Relaxed structures from a DFT study of Cr on Si's site at the Si core of the basal 90° Shockley partial in SiC (P63mc)

They can include metastable forms and reference structures, such as a clean host or a free molecule. Learned potentials proposed many of the starting structures, and made any amorphous part.

The defect in the dipole's cell (C448CrSi447, charge -2, net moment 4 μB), relaxed in r2SCAN:
896
Lattice="19.5304 -20.1947 -1.4829 17.7455 20.1947 1.5496 0 0 12.3107" pbc="T T T"
C 7.011 -2.982 -0.084
Si 5.333 -2.256 -0.099
C 19.106 -17.97 -0.015
Si 20.901 -17.346 -0.022
C 20.987 -15.452 -0.002
C 15.694 -15.421 0.006
Si 17.464 -14.802 0.006
Si 22.777 -14.827 0.001
C 17.504 -12.907 0.021
C 22.817 -12.922 0.023
Si 15.739 -12.274 0.023
Si 21.043 -12.287 0.023
Si 26.39 -12.312 0.044
C 10.43 -10.418 0.028
C 15.739 -10.394 0.037
C 21.053 -10.392 0.039
C 26.4 -10.397 0.048
Si 13.964 -9.78 0.037
Si 19.273 -9.759 0.041
Si 24.62 -9.746 0.045
C 8.648 -7.955 0.006
Si 10.42 -7.361 0.038
C 31.81 -5.314 0.04
Si 6.935 -4.856 -0.032
Si 28.175 -4.564 0.041
C 33.731 -2.807 0.016
C 28.163 -2.604 0.022
Si 31.953 -2.14 0.015
C 13.941 -7.9 0.052
C 19.25 -7.864 0.055
C 24.615 -7.833 0.054
C 29.973 -7.824 0.052
Si 15.696 -7.259 0.058
Si 21.023 -7.229 0.057
Si 26.399 -7.172 0.056
C 10.412 -5.51 0.061
C 15.643 -5.375 0.079
C 20.966 -5.34 0.071
C 26.381 -5.26 0.061
Si 12.138 -4.821 0.081
Si 17.392 -4.727 0.079
Si 22.739 -4.689 0.071
C 12.082 -2.934 0.127
C 17.274 -2.835 0.097
C 22.617 -2.8 0.086
Si 15.482 -2.219 0.112
Si 20.796 -2.184 0.089
Si 26.188 -2.063 0.07
C 15.251 -0.334 0.138
C 20.565 -0.303 0.1
C 25.761 -0.273 0.062
Si 18.769 0.321 0.104
Si 24.052 0.353 0.107
Si 10.32 -2.41 0.154
Si 13.427 0.278 0.189
C 9.896 -0.575 0.451
C 8.309 -0.561 1.101
Si 7.89 -2.394 1.442
C 2.933 -0.319 1.424
Si 4.759 0.291 1.372
C 4.94 2.182 1.435
Si 6.779 2.767 1.44
Si 18.243 -17.333 1.527
C 23.66 -15.472 1.535
C 18.333 -15.44 1.541
Si 14.84 -14.77 1.549
Si 20.112 -14.813 1.541
Si 7.767 -7.356 1.538
C 7.779 -5.497 1.522
C 4.438 -2.878 1.452
Si 2.713 -2.215 1.459
Si 34.665 -2.182 1.549
C 34.882 -0.29 1.529
C 29.501 -0.164 1.477
Si 36.681 0.333 1.525
Si 31.344 0.404 1.518
C 31.581 2.286 1.542
Si 33.354 2.881 1.543
C 6.822 4.675 1.495
Si 10.43 10.443 1.543
C 15.8 12.31 1.535
C 21.1 12.281 1.535
Si 17.584 12.931 1.531
Si 22.872 12.882 1.536
Si 12.24 12.981 1.534
C 17.644 14.824 1.514
C 22.909 14.761 1.513
Si 14.094 15.491 1.516
Si 19.434 15.45 1.506
C 19.555 17.348 1.478
Si 17.809 17.996 1.485
C 14.866 -12.886 1.561
C 20.154 -12.913 1.559
C 25.49 -12.946 1.576
Si 13.095 -12.273 1.563
Si 18.385 -12.283 1.562
Si 23.714 -12.294 1.567
C 13.091 -10.404 1.574
C 18.39 -10.393 1.577
C 23.726 -10.391 1.58
Si 11.314 -9.811 1.569
Si 16.614 -9.764 1.579
Si 21.943 -9.754 1.58
Si 27.292 -9.743 1.59
C 11.302 -7.946 1.578
C 16.588 -7.874 1.595
C 21.927 -7.853 1.593
C 27.296 -7.82 1.593
Si 13.054 -7.3 1.592
Si 18.352 -7.241 1.597
Si 23.707 -7.207 1.595
Si 29.078 -7.163 1.59
C 13.018 -5.425 1.616
C 18.294 -5.355 1.614
C 23.663 -5.315 1.607
C 29.089 -5.235 1.583
Si 9.542 -4.921 1.601
Si 14.752 -4.753 1.622
Si 20.055 -4.712 1.613
Si 25.444 -4.641 1.607
Si 30.915 -4.647 1.576
C 19.931 -2.822 1.627
C 25.344 -2.757 1.625
C 30.986 -2.746 1.559
Si 18.127 -2.201 1.635
Si 23.492 -2.149 1.626
Si 29.175 -2.038 1.552
C 17.913 -0.317 1.646
C 23.212 -0.281 1.648
Si 21.426 0.334 1.637
C 10.51 2.084 1.646
C 15.937 2.202 1.637
C 21.251 2.227 1.617
C 26.469 2.39 1.596
Si 12.305 2.769 1.641
Si 17.704 2.835 1.622
Si 23.003 2.861 1.611
Si 28.176 3.003 1.559
C 12.237 4.672 1.599
C 17.615 4.725 1.598
C 22.925 4.754 1.593
C 28.195 4.871 1.562
Si 8.628 5.288 1.559
Si 14.023 5.332 1.596
Si 19.384 5.361 1.592
Si 24.676 5.412 1.587
Si 29.955 5.451 1.562
C 8.638 7.219 1.553
C 13.992 7.24 1.574
C 19.34 7.256 1.575
C 24.646 7.293 1.576
C 29.961 7.325 1.572
Si 12.205 7.866 1.567
Si 17.562 7.877 1.572
Si 22.875 7.884 1.573
Si 28.182 7.913 1.572
C 12.207 9.779 1.551
C 17.551 9.77 1.555
C 22.858 9.762 1.56
Si 15.777 10.408 1.551
Si 21.092 10.392 1.554
Si 26.399 10.373 1.566
C 9.557 -3.089 1.664
C 14.649 -2.86 1.65
Si 12.867 -2.261 1.675
Si 16.106 0.308 1.667
Cr 26.827 0.395 1.689
C 12.575 -0.378 1.756
Si 10.705 0.184 1.888
Si 7.492 0.205 2.749
C 5.62 -0.361 2.881
Si 6.935 -4.856 3.046
C 7.011 -2.982 2.994
Si 5.333 -2.256 2.978
C 32.227 -0.255 3.042
Si 2.072 0.32 2.973
C 7.686 2.104 2.969
C 2.244 2.212 2.994
Si 4.056 2.825 2.983
Si 5.932 5.333 3.035
C 20.29 14.805 3.049
Si 22.07 15.419 3.044
Si 16.776 15.467 3.05
C 16.895 17.364 3.029
C 19.107 -17.97 3.062
Si 20.902 -17.346 3.055
C 20.988 -15.452 3.076
C 15.699 -15.42 3.085
Si 17.466 -14.801 3.085
Si 22.778 -14.827 3.078
C 17.505 -12.906 3.099
C 22.817 -12.922 3.101
Si 15.74 -12.274 3.102
Si 21.043 -12.286 3.101
Si 26.39 -12.312 3.122
C 10.43 -10.417 3.106
C 15.739 -10.394 3.116
C 21.053 -10.392 3.116
C 26.4 -10.397 3.126
Si 13.964 -9.78 3.116
Si 19.273 -9.759 3.119
Si 24.62 -9.745 3.122
C 8.648 -7.954 3.083
C 13.941 -7.9 3.13
C 19.25 -7.864 3.133
C 24.615 -7.833 3.132
C 29.973 -7.824 3.13
Si 10.42 -7.361 3.116
Si 15.696 -7.259 3.136
Si 21.023 -7.229 3.135
Si 26.4 -7.172 3.134
C 10.412 -5.51 3.139
C 20.967 -5.34 3.149
C 26.383 -5.26 3.142
C 31.811 -5.314 3.114
Si 22.739 -4.689 3.149
Si 28.178 -4.566 3.124
C 33.734 -2.808 3.091
C 28.17 -2.607 3.114
Si 31.958 -2.14 3.089
Si 34.025 0.351 3.06
Si 28.827 0.59 3.117
C 34.208 2.242 3.078
C 29.043 2.438 3.106
Si 9.545 2.692 3.137
Si 25.606 2.922 3.128
Si 30.78 2.961 3.093
C 9.529 4.626 3.116
C 14.936 4.71 3.14
C 20.277 4.736 3.133
C 25.555 4.814 3.125
C 30.829 4.835 3.1
Si 11.322 5.297 3.129
Si 16.713 5.352 3.133
Si 22.039 5.372 3.128
Si 27.306 5.453 3.103
C 11.312 7.22 3.108
C 16.672 7.251 3.114
C 21.997 7.263 3.113
C 27.298 7.323 3.109
Si 9.532 7.868 3.093
Si 14.887 7.873 3.11
Si 20.224 7.878 3.111
Si 25.523 7.902 3.111
C 9.538 9.789 3.082
C 14.883 9.772 3.093
C 20.208 9.765 3.095
C 25.512 9.769 3.105
Si 13.105 10.419 3.087
Si 18.44 10.401 3.091
Si 23.74 10.379 3.096
C 13.127 12.33 3.074
C 18.458 12.298 3.073
C 23.74 12.256 3.079
Si 14.918 12.948 3.071
Si 20.235 12.915 3.07
C 14.975 14.843 3.056
C 15.643 -5.375 3.156
Si 12.138 -4.821 3.159
Si 17.392 -4.727 3.156
C 12.082 -2.934 3.204
C 17.274 -2.835 3.174
C 22.618 -2.801 3.163
Si 10.319 -2.41 3.232
Si 15.481 -2.219 3.19
Si 20.797 -2.185 3.165
Si 26.209 -2.069 3.174
C 15.25 -0.334 3.215
C 20.568 -0.305 3.174
Si 18.771 0.321 3.179
Si 24.088 0.355 3.18
C 13.244 2.17 3.192
C 18.605 2.214 3.163
C 23.879 2.251 3.151
Si 15.021 2.817 3.172
Si 20.364 2.846 3.153
C 25.828 -0.262 3.312
Si 13.427 0.278 3.267
C 9.896 -0.576 3.528
C 8.308 -0.561 4.179
Si 4.758 0.291 4.449
C 4.437 -2.877 4.529
Si 7.889 -2.394 4.519
Si 2.713 -2.215 4.536
C 2.933 -0.319 4.501
C 4.94 2.182 4.513
Si 6.779 2.767 4.518
C 18.01 19.891 4.543
Si 18.248 -17.333 4.607
C 23.66 -15.472 4.613
C 18.335 -15.44 4.62
Si 14.835 -14.777 4.626
Si 20.113 -14.812 4.619
C 14.862 -12.891 4.638
C 20.155 -12.913 4.637
Si 13.093 -12.274 4.641
Si 18.385 -12.282 4.64
Si 23.714 -12.294 4.645
Si 11.314 -9.811 4.647
Si 7.767 -7.355 4.616
C 7.779 -5.497 4.599
C 31.006 -2.76 4.638
Si 34.667 -2.183 4.625
Si 29.211 -2.035 4.631
C 34.881 -0.289 4.602
C 29.69 -0.195 4.573
Si 36.681 0.333 4.6
Si 31.435 0.389 4.6
C 31.604 2.282 4.624
Si 33.366 2.884 4.624
Si 28.17 3.023 4.641
C 6.822 4.675 4.572
C 28.183 4.878 4.644
Si 8.628 5.288 4.637
Si 29.951 5.451 4.64
C 8.638 7.219 4.631
C 29.959 7.324 4.65
Si 12.205 7.866 4.645
Si 17.561 7.877 4.649
Si 22.874 7.885 4.649
Si 28.18 7.914 4.649
C 12.207 9.778 4.628
C 17.551 9.77 4.633
C 22.858 9.762 4.637
Si 10.43 10.443 4.621
Si 15.777 10.408 4.628
Si 21.091 10.392 4.631
Si 26.398 10.374 4.643
C 15.8 12.31 4.612
C 21.1 12.281 4.613
Si 17.584 12.931 4.609
Si 22.872 12.882 4.613
Si 12.24 12.98 4.61
C 17.644 14.824 4.591
C 22.909 14.761 4.591
Si 14.095 15.491 4.592
Si 19.434 15.451 4.584
C 19.555 17.348 4.555
Si 17.809 17.996 4.562
C 25.49 -12.946 4.654
C 13.09 -10.405 4.651
C 18.39 -10.393 4.655
C 23.726 -10.391 4.658
Si 16.614 -9.764 4.657
Si 21.943 -9.754 4.658
Si 27.292 -9.744 4.668
C 11.302 -7.946 4.655
C 16.588 -7.874 4.672
C 21.927 -7.853 4.671
C 27.297 -7.82 4.671
Si 13.054 -7.3 4.67
Si 18.352 -7.242 4.675
Si 23.706 -7.208 4.673
Si 29.079 -7.164 4.669
C 13.018 -5.425 4.694
C 18.293 -5.355 4.691
C 23.662 -5.317 4.685
C 29.094 -5.237 4.663
Si 9.542 -4.921 4.679
Si 14.752 -4.753 4.7
Si 20.054 -4.712 4.69
Si 30.924 -4.654 4.654
Si 25.444 -4.646 4.69
C 9.556 -3.089 4.742
C 14.649 -2.86 4.728
C 19.93 -2.822 4.703
C 25.343 -2.764 4.713
Si 18.126 -2.201 4.712
Si 23.49 -2.147 4.702
C 17.912 -0.317 4.721
C 23.208 -0.276 4.719
Si 16.105 0.308 4.743
Si 21.424 0.334 4.71
C 10.51 2.084 4.723
C 15.936 2.202 4.714
C 21.251 2.228 4.693
C 26.442 2.378 4.691
Si 12.304 2.769 4.719
Si 17.704 2.835 4.699
Si 23.002 2.863 4.683
C 12.237 4.672 4.676
C 17.615 4.725 4.675
C 22.925 4.755 4.668
Si 14.023 5.332 4.673
Si 19.384 5.361 4.669
Si 24.675 5.414 4.658
C 13.992 7.24 4.652
C 19.34 7.256 4.652
C 24.646 7.294 4.651
Si 12.867 -2.261 4.752
C 12.575 -0.378 4.833
Si 26.66 0.509 4.806
Si 10.705 0.184 4.966
Si 7.491 0.205 5.827
C 5.62 -0.361 5.959
Si 2.072 0.32 6.05
C 7.686 2.104 6.047
C 19.11 -17.97 6.142
Si 20.903 -17.346 6.134
Si 6.934 -4.856 6.123
C 7.011 -2.982 6.072
Si 5.332 -2.256 6.056
C 32.267 -0.262 6.139
Si 34.045 0.349 6.149
Si 28.81 0.536 6.057
C 2.244 2.212 6.071
Si 4.056 2.825 6.061
Si 5.932 5.333 6.113
Si 14.919 12.947 6.148
Si 20.234 12.915 6.148
C 14.976 14.841 6.133
C 20.289 14.806 6.127
Si 22.07 15.419 6.121
Si 16.776 15.466 6.127
C 16.896 17.363 6.106
C 20.988 -15.452 6.154
C 15.695 -15.423 6.162
Si 17.464 -14.802 6.162
Si 22.778 -14.827 6.156
C 17.503 -12.907 6.176
C 22.817 -12.922 6.179
Si 15.738 -12.277 6.179
Si 21.043 -12.286 6.179
Si 26.39 -12.313 6.2
C 10.43 -10.417 6.183
C 15.738 -10.395 6.193
C 21.053 -10.392 6.194
C 26.4 -10.398 6.204
Si 13.963 -9.78 6.193
Si 19.273 -9.759 6.196
Si 24.62 -9.745 6.2
C 8.648 -7.954 6.161
C 13.941 -7.9 6.207
C 19.25 -7.864 6.211
C 24.616 -7.832 6.21
C 29.974 -7.825 6.208
Si 10.42 -7.361 6.194
Si 15.696 -7.259 6.214
Si 21.023 -7.229 6.212
Si 26.401 -7.173 6.213
C 10.412 -5.51 6.216
C 15.643 -5.375 6.234
C 20.966 -5.34 6.226
C 26.385 -5.261 6.221
C 31.815 -5.318 6.194
Si 12.138 -4.821 6.237
Si 17.392 -4.727 6.234
Si 22.738 -4.689 6.226
Si 28.179 -4.562 6.2
C 22.614 -2.8 6.239
C 33.742 -2.813 6.171
C 28.173 -2.596 6.185
Si 20.793 -2.185 6.242
Si 26.209 -2.056 6.245
Si 31.971 -2.144 6.169
C 20.562 -0.304 6.248
C 18.603 2.215 6.239
C 34.217 2.241 6.159
C 23.865 2.256 6.23
C 29.018 2.401 6.166
Si 9.545 2.692 6.215
Si 15.021 2.817 6.249
Si 20.362 2.846 6.228
Si 30.767 2.94 6.165
Si 25.579 2.951 6.219
C 9.529 4.626 6.194
C 14.936 4.71 6.217
C 20.276 4.736 6.21
C 25.548 4.826 6.202
C 30.819 4.82 6.175
Si 11.322 5.297 6.206
Si 16.713 5.352 6.211
Si 22.038 5.373 6.204
Si 27.302 5.46 6.184
C 11.312 7.22 6.185
C 16.672 7.251 6.191
C 21.997 7.264 6.19
C 27.296 7.327 6.188
Si 9.532 7.868 6.17
Si 14.887 7.873 6.188
Si 20.224 7.878 6.188
Si 25.521 7.904 6.188
C 9.538 9.788 6.16
C 14.883 9.772 6.17
C 20.208 9.765 6.173
C 25.511 9.77 6.183
Si 13.105 10.419 6.165
Si 18.44 10.401 6.168
Si 23.739 10.38 6.174
C 13.127 12.329 6.151
C 18.458 12.298 6.15
C 23.739 12.256 6.157
C 12.082 -2.934 6.282
C 17.274 -2.835 6.251
Si 10.319 -2.41 6.309
Si 15.481 -2.219 6.267
C 15.25 -0.334 6.292
C 25.812 -0.221 6.333
Si 13.427 0.278 6.344
Si 18.767 0.321 6.255
Si 24.041 0.358 6.27
C 13.244 2.17 6.269
C 9.896 -0.575 6.606
C 8.308 -0.56 7.256
Si 4.758 0.291 7.527
C 4.437 -2.877 7.607
Si 7.889 -2.394 7.597
Si 2.712 -2.215 7.615
C 2.931 -0.319 7.58
C 29.65 -0.19 7.613
C 4.94 2.182 7.591
Si 6.778 2.767 7.596
C 6.822 4.675 7.65
C 19.555 17.348 7.633
Si 17.81 17.995 7.64
C 18.009 19.891 7.62
Si 18.246 -17.334 7.683
C 23.66 -15.472 7.691
C 18.334 -15.441 7.697
Si 14.833 -14.779 7.703
Si 20.112 -14.813 7.696
C 14.86 -12.893 7.716
C 20.154 -12.914 7.714
C 25.49 -12.946 7.731
Si 13.092 -12.275 7.718
Si 18.385 -12.283 7.717
Si 23.714 -12.294 7.723
C 13.09 -10.405 7.728
C 18.39 -10.394 7.732
C 23.726 -10.391 7.735
Si 11.313 -9.811 7.725
Si 16.614 -9.765 7.734
Si 21.943 -9.753 7.736
Si 27.292 -9.744 7.746
C 11.302 -7.946 7.733
C 16.588 -7.874 7.75
C 21.927 -7.852 7.749
C 27.298 -7.822 7.749
Si 7.767 -7.356 7.694
Si 13.054 -7.3 7.748
Si 29.079 -7.163 7.746
C 7.779 -5.497 7.677
C 29.094 -5.234 7.739
Si 30.924 -4.653 7.731
C 31.005 -2.759 7.714
Si 34.67 -2.184 7.705
Si 29.208 -2.032 7.702
C 34.892 -0.291 7.689
Si 36.686 0.332 7.683
Si 31.415 0.383 7.665
C 31.596 2.276 7.697
Si 33.361 2.88 7.699
Si 28.165 3.008 7.709
C 22.921 4.758 7.746
C 28.181 4.868 7.717
Si 8.628 5.288 7.715
Si 19.384 5.361 7.747
Si 24.669 5.42 7.739
Si 29.948 5.445 7.716
C 8.638 7.219 7.709
C 13.993 7.239 7.729
C 19.34 7.256 7.73
C 24.644 7.297 7.729
C 29.957 7.32 7.727
Si 12.206 7.866 7.722
Si 17.562 7.877 7.727
Si 22.872 7.886 7.727
Si 28.18 7.916 7.727
C 12.207 9.778 7.706
C 17.551 9.77 7.71
C 22.857 9.763 7.715
Si 10.43 10.442 7.699
Si 15.777 10.408 7.706
Si 21.091 10.392 7.709
Si 26.398 10.374 7.721
C 15.8 12.309 7.69
C 21.1 12.281 7.69
Si 17.584 12.931 7.686
Si 22.872 12.883 7.691
Si 12.241 12.978 7.689
C 17.645 14.824 7.668
C 22.908 14.761 7.669
Si 14.098 15.488 7.671
Si 19.434 15.45 7.661
Si 18.352 -7.242 7.752
Si 23.707 -7.206 7.751
C 13.018 -5.425 7.771
C 18.293 -5.355 7.769
C 23.663 -5.313 7.762
Si 9.542 -4.921 7.757
Si 14.752 -4.752 7.777
Si 20.054 -4.711 7.768
Si 25.445 -4.64 7.762
C 9.557 -3.089 7.82
C 14.649 -2.859 7.805
C 19.928 -2.821 7.781
C 25.342 -2.753 7.778
Si 12.867 -2.261 7.83
Si 18.125 -2.2 7.789
Si 23.482 -2.15 7.779
C 17.91 -0.316 7.798
C 23.185 -0.281 7.798
Si 16.105 0.308 7.82
Si 21.407 0.334 7.788
C 10.51 2.084 7.801
C 15.936 2.202 7.792
C 21.244 2.228 7.771
C 26.429 2.389 7.763
Si 12.305 2.769 7.796
Si 17.703 2.835 7.776
Si 22.992 2.868 7.764
C 12.238 4.672 7.754
C 17.615 4.726 7.753
Si 14.023 5.331 7.751
C 12.575 -0.378 7.911
Si 26.627 0.523 7.894
Si 10.705 0.184 8.044
Si 7.491 0.205 8.905
C 5.62 -0.361 9.037
C 7.011 -2.982 9.149
Si 5.333 -2.256 9.133
Si 2.072 0.32 9.13
Si 28.786 0.534 9.119
C 7.686 2.104 9.124
Si 4.056 2.825 9.139
C 19.106 -17.97 9.22
Si 20.901 -17.347 9.212
C 20.987 -15.452 9.231
C 15.695 -15.423 9.238
Si 17.464 -14.802 9.238
Si 22.778 -14.827 9.234
C 8.648 -7.955 9.239
Si 6.935 -4.856 9.201
C 33.739 -2.812 9.248
Si 31.966 -2.144 9.246
C 32.25 -0.262 9.212
Si 34.036 0.349 9.225
C 2.244 2.212 9.15
C 34.213 2.24 9.235
C 29.01 2.396 9.235
Si 30.762 2.936 9.236
Si 5.932 5.333 9.191
Si 9.532 7.868 9.248
C 9.538 9.788 9.237
C 14.883 9.772 9.248
Si 13.106 10.419 9.243
Si 18.44 10.402 9.246
C 13.127 12.328 9.23
C 18.458 12.298 9.228
C 23.739 12.256 9.235
Si 14.919 12.946 9.227
Si 20.234 12.916 9.226
C 14.977 14.84 9.212
C 20.289 14.806 9.205
Si 22.07 15.419 9.199
Si 16.777 15.465 9.205
C 16.899 17.362 9.185
C 17.503 -12.907 9.253
C 22.817 -12.923 9.256
Si 15.738 -12.276 9.256
Si 21.043 -12.286 9.256
Si 26.39 -12.313 9.277
C 10.43 -10.418 9.261
C 15.738 -10.395 9.27
C 21.053 -10.392 9.271
C 26.4 -10.398 9.281
Si 13.963 -9.78 9.27
Si 19.273 -9.759 9.274
Si 24.62 -9.746 9.278
C 13.941 -7.9 9.285
C 19.249 -7.864 9.288
C 24.616 -7.833 9.287
C 29.973 -7.825 9.286
Si 10.42 -7.361 9.271
Si 15.696 -7.259 9.291
Si 21.022 -7.229 9.29
Si 26.401 -7.174 9.288
C 10.412 -5.51 9.294
C 15.643 -5.375 9.312
C 20.965 -5.34 9.303
C 26.384 -5.262 9.293
C 31.814 -5.318 9.272
Si 12.138 -4.821 9.314
Si 17.392 -4.726 9.312
Si 22.737 -4.689 9.304
Si 28.177 -4.562 9.275
C 17.274 -2.835 9.329
C 22.611 -2.801 9.317
C 28.168 -2.594 9.258
Si 15.482 -2.219 9.345
Si 20.791 -2.184 9.32
Si 26.202 -2.059 9.316
C 20.554 -0.303 9.328
Si 18.764 0.321 9.334
Si 24.021 0.36 9.343
C 13.244 2.17 9.347
C 18.602 2.215 9.318
C 23.859 2.257 9.306
Si 9.545 2.692 9.292
Si 15.021 2.817 9.328
Si 20.36 2.847 9.309
Si 25.571 2.956 9.299
C 9.529 4.626 9.271
C 14.936 4.71 9.295
C 20.276 4.736 9.289
C 25.545 4.829 9.279
C 30.816 4.817 9.252
Si 11.322 5.297 9.284
Si 16.713 5.352 9.289
Si 22.037 5.374 9.284
Si 27.301 5.458 9.26
C 11.312 7.22 9.263
C 16.672 7.251 9.269
C 21.997 7.265 9.269
C 27.296 7.326 9.264
Si 14.887 7.873 9.265
Si 20.223 7.878 9.266
Si 25.521 7.904 9.267
C 20.208 9.765 9.251
C 25.512 9.77 9.26
Si 23.739 10.38 9.252
C 12.082 -2.934 9.36
Si 10.32 -2.41 9.387
C 15.251 -0.334 9.371
C 25.783 -0.225 9.375
Si 13.427 0.278 9.422
C 9.896 -0.575 9.684
C 8.308 -0.56 10.334
Si 4.759 0.291 10.605
C 4.438 -2.878 10.685
Si 7.89 -2.394 10.675
Si 2.713 -2.215 10.692
C 2.933 -0.32 10.658
C 29.644 -0.193 10.68
Si 31.408 0.385 10.741
C 4.94 2.182 10.669
Si 6.779 2.767 10.673
C 6.822 4.675 10.728
C 17.644 14.824 10.747
C 22.908 14.761 10.746
Si 14.097 15.488 10.748
Si 19.434 15.45 10.74
C 19.555 17.348 10.712
Si 17.809 17.995 10.719
C 18.009 19.891 10.703
Si 18.242 -17.334 10.761
C 23.66 -15.472 10.768
C 18.332 -15.441 10.774
Si 14.836 -14.775 10.78
Si 20.111 -14.813 10.774
C 14.863 -12.89 10.793
C 20.154 -12.914 10.792
C 25.49 -12.946 10.809
Si 13.093 -12.274 10.795
Si 18.385 -12.283 10.795
Si 23.714 -12.294 10.8
C 13.09 -10.404 10.805
C 18.39 -10.394 10.809
C 23.726 -10.391 10.813
Si 11.314 -9.811 10.803
Si 16.614 -9.764 10.811
Si 21.942 -9.754 10.813
Si 27.292 -9.744 10.823
C 11.302 -7.946 10.811
C 16.588 -7.874 10.827
C 21.926 -7.854 10.826
C 27.296 -7.82 10.826
Si 7.767 -7.356 10.771
Si 13.054 -7.3 10.825
Si 18.352 -7.241 10.83
Si 23.706 -7.208 10.828
Si 29.078 -7.163 10.823
C 7.779 -5.497 10.755
C 13.018 -5.425 10.849
C 18.293 -5.355 10.847
C 23.66 -5.318 10.839
C 29.092 -5.235 10.815
Si 9.542 -4.921 10.834
Si 20.054 -4.711 10.846
Si 30.921 -4.653 10.808
Si 25.442 -4.648 10.834
C 25.337 -2.77 10.841
C 30.999 -2.759 10.79
Si 34.664 -2.183 10.784
Si 29.2 -2.037 10.779
C 34.876 -0.29 10.771
Si 36.678 0.333 10.763
C 21.245 2.229 10.85
C 31.594 2.278 10.771
C 26.425 2.386 10.831
Si 22.996 2.866 10.848
Si 33.359 2.881 10.774
Si 28.16 3.012 10.78
C 12.238 4.672 10.832
C 17.615 4.726 10.831
C 22.922 4.757 10.825
C 28.18 4.87 10.792
Si 8.628 5.288 10.792
Si 14.023 5.331 10.829
Si 19.384 5.361 10.826
Si 24.671 5.418 10.822
Si 29.947 5.446 10.793
C 8.638 7.219 10.786
C 13.993 7.239 10.807
C 19.34 7.256 10.808
C 24.644 7.297 10.808
C 29.957 7.321 10.804
Si 12.206 7.866 10.8
Si 17.562 7.877 10.805
Si 22.873 7.886 10.806
Si 28.18 7.914 10.806
C 12.207 9.778 10.784
C 17.551 9.77 10.788
C 22.857 9.763 10.793
Si 10.43 10.442 10.776
Si 15.777 10.408 10.784
Si 21.091 10.392 10.787
Si 26.398 10.373 10.799
C 15.8 12.309 10.768
C 21.1 12.281 10.768
Si 17.584 12.931 10.765
Si 22.872 12.882 10.769
Si 12.241 12.979 10.766
Si 14.752 -4.752 10.855
C 9.557 -3.089 10.897
C 14.649 -2.859 10.883
C 19.93 -2.821 10.86
Si 12.867 -2.261 10.908
Si 18.126 -2.2 10.868
Si 23.483 -2.146 10.857
C 17.912 -0.316 10.879
C 23.178 -0.277 10.874
Si 16.105 0.308 10.9
Si 21.407 0.335 10.866
Si 26.606 0.515 10.944
C 10.51 2.084 10.879
C 15.936 2.202 10.87
Si 12.305 2.769 10.874
Si 17.704 2.835 10.856
C 12.575 -0.378 10.989
Si 10.705 0.184 11.121
Si 7.492 0.205 11.982
C 5.62 -0.362 12.114
Si 28.783 0.572 12.148
Si 2.072 0.32 12.206
C 7.686 2.104 12.202
C 2.244 2.212 12.227
Si 4.056 2.825 12.216
C 32.214 -0.254 12.306
Si 34.017 0.35 12.31
C 34.206 2.241 12.314
C 29.022 2.415 12.302
Si 30.767 2.949 12.309
C 9.529 4.626 12.349
C 30.821 4.825 12.328
Si 5.931 5.333 12.268
Si 27.305 5.452 12.342
C 11.312 7.22 12.341
C 16.672 7.251 12.347
C 21.997 7.264 12.347
C 27.298 7.323 12.343
Si 9.532 7.868 12.326
Si 14.887 7.873 12.343
Si 20.224 7.878 12.344
Si 25.523 7.901 12.346
C 9.538 9.788 12.315
C 14.883 9.772 12.326
C 20.208 9.765 12.328
C 25.512 9.768 12.339
Si 13.105 10.419 12.321
Si 18.44 10.401 12.324
Si 23.74 10.379 12.33
C 13.127 12.33 12.308
C 18.458 12.298 12.306
C 23.74 12.256 12.312
Si 14.919 12.947 12.305
Si 20.235 12.915 12.303
C 14.975 14.842 12.29
C 20.289 14.806 12.283
Si 22.07 15.419 12.277
Si 16.776 15.467 12.283
C 16.895 17.364 12.264
C 13.244 2.17 12.425
C 18.604 2.215 12.397
C 23.869 2.253 12.384
Si 9.545 2.692 12.37
Si 15.021 2.817 12.405
Si 20.363 2.846 12.388
Si 25.593 2.936 12.388
C 14.936 4.71 12.373
C 20.277 4.736 12.368
C 25.55 4.822 12.357
Si 11.322 5.297 12.362
Si 16.713 5.352 12.367
Si 22.039 5.372 12.363
C 18.009 19.891 13.778
